Calculated properties

r²SCAN+rVV10//rev-vdW-DF2 run on the reaction SiHCl3* → SiHCl2* + Cl* on Si-terminated Mo3Si(110) precovered with 3.0 CO per nm², 1.35 nm² cell (remark: the same calculation in rev-vdW-DF2 missed its lab check on clean surfaces' barriers; any barrier to entering the layer is left out; DFT didn't follow the whole path) finished: energy of the transition state relative to the gas-phase reactant = -0.47 eV
r²SCAN+rVV10 run on α-cristobalite SiO2(101) with 4.9 single silanols per nm², etch step (*CH2)SiF(CH3)2 + HF(g) + NH3(g) → *CH3 + NH3(g) + SiF2(CH3)2(g) (HF breaking the last Si-C back bond, with NH3 as the proton's relay), 1.63 nm² cell (remark: not checked against measurements; a proton is already shared or passed in the adsorbed state) finished: co-adsorption energy of both molecules before reaction (negative if bound) = -1.65 eV
PBEsol on HSE06 geometries run on 4H-SiC, Si–Ti defect pair (Si_C–Ti_Si), 4H polytype, charge +1, spin 1/2, on the quasi-cubic site of C and the quasi-cubic site of Si, about C3v symmetry, nucleus: Ti with 4 C at 1.97 to 2.16 Å and 4 Si at 2.49 to 2.57 Å, part of the defect, 2.49 Å from the atom with the most spin (remark: not checked against measurements) finished: quadrupole coupling eQVzz/h of ⁴⁷Ti = 25.5 MHz
optB88-vdW//rev-vdW-DF2 run on reaction Ru(MeCp)2* → Ru(cyclo[C(CH2)CHCHCHCH])(MeCp)* + H* on Ru(0001) precovered with 7.5 NH per nm², A = 1.59 nm² (remark: the same calculation in rev-vdW-DF2 missed its lab check on clean surfaces' barriers; the layer has a lower arrangement that the search missed; any barrier to entering the layer is left out) finished: energy of the transition state relative to the gas-phase reactant = 0.14 eV
r²SCAN molecular dynamics run on GaN [P63mc], recoiling Ga atom, wurtzite structure, bonded to 4 N, 192-atom cell at 0 K, kicked along [-0.7 1 -0.3 0.12], 50° from pointing at a bonded neighbour, on a line that passes 0.8 Å from the Ga atom 3.1 Å ahead (remark: not checked against measurements; from the kinematics of one head-on collision with a free atom) finished: minimum H ion energy to give the threshold recoil (for any lasting damage) = 609 eV, minimum He ion energy to give the threshold recoil (for any lasting damage) = 167 eV, minimum B ion energy to give the threshold recoil (for any lasting damage) = 73.6 eV, minimum F ion energy to give the threshold recoil (for any lasting damage) = 50.8 eV, minimum Ar ion energy to give the threshold recoil (for any lasting damage) = 36.9 eV, minimum As ion energy to give the threshold recoil (for any lasting damage) = 34.2 eV
r²SCAN on r²SCAN+rVV10 geometries run on clean h-La₂O₃(0001) surface, O atom (bonded to Mo, and to La of the surface; one of 2 alike) of intact adsorbed MoO2Cl2, θ = 0.83 nm⁻² finished: Bader charge of O (ground state) = -0.90 e
r²SCAN+rVV10 run on clean (1̄11) facet of m-HfO₂, gain peak (mostly the antisymmetric N-C stretch of CH3 bonded to N) in the infrared difference spectrum (after less before, reacting groups only, field normal to the surface, 20 cm-1 line width) of the step SiMe3(NMe2) → SiMe3* + NMe2*, simulation cell of 1.3 nm² (remark: such values missed their lab check in r2SCAN+rVV10; the product may have lower forms) finished: harmonic wavenumber = 1041 cm-1
HSE06+D3(BJ) run on Mo substituting for Al near the interface of amorphous Al₂O₃ on single-layer MoS₂, at a depth of 2.9 Å in amorphous Al₂O₃ from interface 1, 4-fold coordinated by O (remark: one site in one model; not converged with the cell's size; this method missed its lab check) finished: transition level above valence band of monolayer MoS2 (+2/+1) = 1.51 eV, transition level below conduction band of monolayer MoS2 (+2/+1) = 0.61 eV, transition level above valence band of amorphous Al2O3 (+2/+1) = 2.18 eV, transition level below conduction band of amorphous Al2O3 (+2/+1) = 3.26 eV
DFT-HSE06 run on rutile SnO₂, F–Ga defect pair (F_O–Ga_Sn), charge +1, spin 1/2, about Cs symmetry, nucleus: O with 1 Ga at 1.97 Å and 2 Sn at 2.09 to 2.10 Å, 2.77 Å from the atom with the most spin, mean of 2 alike finished: principal ¹⁷O hyperfine value (smallest in size) = 1.05 MHz, principal ¹⁷O hyperfine value (middle in size) = 1.21 MHz, principal ¹⁷O hyperfine value (largest in size) = -15.2 MHz, core-polarization part of the isotropic ¹⁷O hyperfine coupling = 4.27 MHz
ωB97X-D3(BJ) run on an intermediate of the gas-phase ligand exchange HfI4 + Al(C2H5)3 → Hf(C2H5)I3 + Al(C2H5)2I, singlet, with both the old and the new bonds finished: entropy at 298 K and 1 bar relative to the separated reactants = -207.9 J/(mol K), Hf-Al distance (additional bond between the two reactants) = 2.76 Å, Hf-Al Mayer bond order (additional bond between the two reactants) = 0.14, Hf-C distance (additional bond between the two reactants) = 2.57 Å, Hf-C Mayer bond order (additional bond between the two reactants) = 0.43, total Hirshfeld charge on the first reactant's atoms = -0.08 e
BEEF-vdW on rev-vdW-DF2 geometries run on bare RuAl(110) surface, ordered monolayer of the thiol C11H22S (R-SH → RS* + ½ H2, R = undec-10-enyl), 5.32 molecules/nm², 2 per cell (remark: not checked against measurements; r2SCAN+rVV10's magnetism here may be an artefact) finished: reaction energy per molecule (from the uncoated surface and the gas, negative if favourable) = -2.18 eV, work function of the uncoated surface = 4.91 eV
r²SCAN ΔSCF on r²SCAN+rVV10 geometries run on clean C54 TiSi₂(001) surface, surface Ti atom (bonded to H and 8 Si; level with the adsorbate-free surface's top heavy atom) beside intact adsorbed SiH(NMe2)3, θ = 0.64 nm⁻² (remark: its lab check passed, but had no case like this; the thin slab distorts; the surface is metastable, as it has a lower form) finished: core-level Ti 2p3/2 binding-energy shift (relative to the substrate's own line) = 0.47 eV, initial-state part of the Ti 2p3/2 shift (relative to the substrate's own line) = 0.82 eV, final-state (screening) part of the Ti 2p3/2 shift (relative to the substrate's own line) = -0.35 eV
rev-vdW-DF2 run on pristine Ir(111), band of the Ir-Si stretch of Si bonded to three C and Ir (mixed with the skeletal bend at Si bonded to three C and Ir; one mode per cell) at the reacting site before the step Cl* + SiMe3* → SiMe3Cl (earlier: SiMe3Cl dissociates at its bond to Cl), simulation cell of 1.0 nm² finished: mean length of the stretching bonds = 2.434 Å
r²SCAN ΔSCF on r²SCAN+rVV10 geometries run on O(2×1)/Mo(110) with threefold-hollow adsorption at θ_O = 0.5, C atom (in C9H24HfN3; bonded to 2 H, N and C; one of 3 alike) of reacted Hf(NEtMe)4 (split into C9H24HfN3 (on Mo and O) and C3H8N (on Mo)), θ = 0.55 nm⁻² (remark: not checked against measurements; other products may be lower; the hole is probably overscreened in this small cell; a charge-transfer final state, so the main line may lie higher) finished: core-level C 1s binding-energy shift (relative to C bonded to 2 H, N and C in gaseous Hf(NEtMe)4, after adding the adsorbate-free surface's work function) = 0.22 eV, final-state (screening) part of the C 1s shift (relative to C bonded to 2 H, N and C in gaseous Hf(NEtMe)4, after adding the adsorbate-free surface's work function) = -1.20 eV
r²SCAN+rVV10 run on β-Si₃N₄(0001) (6.0 NH₂/nm², 6.0 NH/nm²), C atom (in C4H13N2Si; bonded to 3 H and C; one of 3 alike) of the adsorbed product of the step N-SiH2(NHtBu)* + NH2 → N-SiH(NH2)(NHtBu)* + H (earlier: SiH2(NHtBu)2 binds at N-H and loses NHtBu as tBuNH2), θ = 0.67 nm⁻² (remark: the product may have lower forms) finished: bond length C-H = 1.09 Å, bond length C-C = 1.53 Å, height above the adsorbate-free surface's top heavy atom = 3.7 Å
RPBE-D3//r²SCAN+rVV10 run on SiH3(NiPr2) adsorbed on Si(110), with one H on each top Si atom, coverage 0.80 per nm², intact (remark: not checked against measurements) finished: adsorption energy (negative if bound) = -0.41 eV
DFT-r2SCAN run on a-InZnO (In:Zn = 1:3), O atom (bonded to 1 In and 3 Zn; 3.43 Å from the defect) at interstitial H (charge -1; as a hydroxyl; nearest metals In at 2.4 Å, In at 2.5 Å, Zn at 2.6 Å, Zn at 2.8 Å and In at 3.0 Å) (remark: not checked against measurements; a learned potential made the glass; it may ionize in a larger cell; metals trap two of the electrons, and in HSE06 such forms are almost never as stable as charge +1; without the cell's charged background, about 0.2 eV higher per unit of positive charge; with the core hole its sign may differ) finished: initial-state O 1s binding-energy shift (relative to its element's mean in the defect-free film) = 0.34 eV, initial-state O 1s binding-energy shift (relative to the same atom without the defect) = -0.17 eV
HISS + transition-state theory with a kT/h prefactor run on a Si dangling bond (backed by three O) near the interface of SiO2 on Si(001), 3.1 Å into the amorphous SiO2 from interface 1, total charge 0, reaction: Si• + HF → Si-F + H (remark: one path at one site in one model; not checked against measurements) finished: log10 of the zero-point-corrected forward rate per second (at 125 °C) = 2.0, log10 of the zero-point-corrected forward rate per second (at 400 °C) = 6.7
DFT-r2SCAN run on a-InGaO (In:Ga = 1:2), O atom (bonded to 1 In and 3 Ga; 2.75 Å from the defect) at an O vacancy (charge +2; the missing O was bonded to 1 In and 2 Ga; nearest metals In at 2.4 Å, Ga at 2.5 Å, Ga at 2.6 Å, Ga at 2.8 Å and Ga at 3.2 Å) (remark: such values missed their lab check; a learned potential made the glass; includes a lasting rearrangement of the glass) finished: quadrupole coupling C_Q of ¹⁷O = 3.79 MHz, field-gradient asymmetry η = 0.38
DFT-HSE06 run on N vacancy near the interface of SiO2 on Si3N4 (model 2), at a depth of 4.9 Å in amorphous Si₃N₄ from interface 2, 3-fold coordinated by Si (remark: one site in one model; shallow levels aren't counted; its rebonding leaves an atom further out short of a bond) finished: stable charge with the Fermi level at the VBM of amorphous Si3N4 = 3 e, stable charge with the Fermi level at the CBM of amorphous Si3N4 = -3 e
DFT-r2SCAN run on amorphous In-Ga oxide (In:Ga = 3:1), In atom (bonded to 5 O; 3.64 Å from the defect) at interstitial H (charge +1; as a hydroxyl; nearest metals Ga at 2.2 Å, In at 2.6 Å, In at 2.6 Å, In at 2.7 Å and In at 2.7 Å) (remark: not checked against measurements; a learned potential made the glass; without the cell's charged background, about 0.2 eV higher per unit of positive charge; with the core hole its sign may differ) finished: initial-state In 1s binding-energy shift (relative to its element's mean in the defect-free film) = 0.09 eV, initial-state In 1s binding-energy shift (relative to the same atom without the defect) = 0.11 eV
DD-r²SCAN run on 2H-AlN, substitutional W on the Al site (W_Al), net spin moment: 2 μB for charge +1, 3 μB for charge 0 (remark: the spin is unsure) finished: mass-weighted displacement ΔQ between the charge states (+1/0) = 3.91 amu^½ Å, largest displacement of an atom between the charge states (+1/0) = 0.26 Å
r²SCAN with HSE06 band edges run on ceria (CeO₂), substitutional Ni on the Ce site (Ni_Ce) (remark: such peaks were too low in GaN; this method missed its lab check on levels) finished: emission peak if radiative (hole capture at charge -2) = 1.28 eV
HSE06 ΔSCF on r²SCAN+rVV10 geometries run on (010)-oriented β-Ga₂O₃ with a hydroxylated surface (terminal OH: 5.8 × 10¹⁴ cm⁻², bridging OH: 5.8 × 10¹⁴ cm⁻²), O atom (in CH3O; bonded to C, and to Ga of the surface; accepting an H bond from O) of the adsorbed product of the step OH* + MeOH → OMe* + H2O, θ = 0.73 nm⁻² (remark: not checked against measurements; the product may have lower forms) finished: core-level O 1s binding-energy shift (relative to O bonded to H and C in gaseous MeOH) = -2.91 eV
optB86b-vdW on r²SCAN geometries run on W [Pm3̄n], Zr in solid solution (remark: the same calculation in r2SCAN missed its lab check on differences between solutes) finished: equilibrium activation energy of diffusion by vacancies, from its most stable site = 6.49 eV
HSE06 ΔSCF on r²SCAN+rVV10 geometries run on hydroxylated monoclinic ZrO2(-111), with 4.5 bridging OH per nm², N atom (bonded to 2 C and Hf; one of 2 alike) of intact adsorbed Hf(NMe2)4, coverage 0.75 per nm² (remark: its lab check passed, but had no case like this; a bond of the surface opens) finished: core-level N 1s binding energy (from the vacuum level of the adsorbate-free surface, calibrated to one measured line) = 402.20 eV
HSE06-D3(BJ)//r²SCAN+rVV10 with a ωB97M-V cluster correction run on C(100)-(2×1):H diamond, singly H-terminated dimer atoms, etch step (*C)2(*CH)CH + Cl(g) → (*C)2(*CH)C• + HCl(g) (Cl• taking H), cell area 1.01 nm² (remark: not checked against measurements; the gas has taken charge in one state, which semilocal DFT tends to put too low; without the halogen atom's spin-orbit coupling) finished: adsorption energy before reaction (negative if bound) = -0.51 eV
DFT-HSE06 run on rock-salt MgO, B–B defect pair (B_Mg–B_Mg), charge +1, spin 1/2, about C2 symmetry, nucleus: O with 6 Mg at 2.08 to 2.20 Å, 2.79 Å from the atom with the most spin, mean of 2 alike (remark: this charge is never the stable one) finished: isotropic ¹⁷O hyperfine coupling a = -1.89 MHz, axial ¹⁷O hyperfine coupling b (A∥ = a + 2b) = -0.34 MHz, quadrupole coupling eQVzz/h of ¹⁷O = 0.64 MHz, field-gradient asymmetry η = 0.19, net spin on the atom (in its Voronoi cell) = 0.001 electrons
DFT-r2SCAN run on a-InGaO (In:Ga = 1:5), O atom (bonded to 1 In and 2 Ga; 3.99 Å from the defect) at an O vacancy (charge +2; the missing O was bonded to 3 Ga; nearest metals Ga at 1.8 Å, Ga at 1.9 Å, Ga at 3.3 Å, Ga at 3.5 Å and Ga at 3.6 Å) (remark: such values missed their lab check; a learned potential made the glass; includes a lasting rearrangement of the glass) finished: quadrupole coupling C_Q of ¹⁷O = 5.44 MHz, field-gradient asymmetry η = 0.53
r²SCAN on HSE06 geometries run on α-Al₂O₃ [R3̄c], Ge–Zr defect pair (Ge_Al–Zr_Al), charge -1, spin 1/2, about C3 symmetry, nucleus: O with 4 Al at 1.81 to 2.02 Å, 4.2 Å from the atom with the most spin, mean of 3 alike (remark: the sign means little, as η is near 1) finished: quadrupole coupling eQVzz/h of ¹⁷O = 2.04 MHz
ωB97M-V on a saddle from the learned potential OrbMol-v2 run on gas-phase silylation MoCp2Cl2 + SiH4 → Mo(SiH3)Cp2Cl + HCl (remark: not checked against measurements; DFT didn't confirm this saddle) finished: transition-state electronic energy relative to the separated reactants (singlet path) = 144.2 kJ/mol
ωB97M-V/SMD//B3LYP-D4 run on Ge-Ge bond cleavage in GeH₂(GeH₃)-GeH₃ (a cluster model of germanium) by OH⁻ in aqueous solution, no extra explicit waters, [etchant] = 1 mol/L, by an associative mechanism (remark: this method missed its lab check; with so few waters the separated reactants lie too high, so the etchant seems too reactive) finished: Gibbs energy of the reactant complex relative to the separated reactants (25 °C) = 18.3 kJ/mol, Gibbs energy of the first transition state relative to the separated reactants (Ge-O forms, 25 °C) = 43.8 kJ/mol, Gibbs energy of the first intermediate relative to the separated reactants (adduct, 25 °C) = 37.8 kJ/mol, Gibbs energy of the second transition state relative to the separated reactants (Ge-Ge breaks, 25 °C) = 70.1 kJ/mol, Gibbs energy of the second intermediate relative to the separated reactants (with the bond broken and a new group on the center, 25 °C) = 25.8 kJ/mol, Gibbs energy of the third transition state relative to the separated reactants (H transfer, 25 °C) = 72.3 kJ/mol